Task: estimate the HSE06 hybrid DFT result for Rb2KTeH (P4/mmm) (+3% uniaxial deformation along [100]).
Answer: theoretical E_g (direct) 3.317 eV